formula, symmetry, system, functional, remark, net spin magnetic moment per cell [Bohr magnetons], largest on-site spin moment [Bohr magnetons]
monoclinic Ge5N8Si, "Cc, no. 9", "neutral V_Ge (site 3 of 5), cell size N_atoms = 28", DFT (PBEsol), -, 4, 0.581
Ga3Al2P2As3, Cm, "neutral As vacancy (next to 4 Ga), 30-atom cell", PW91, doubtful, 0.113, 0.010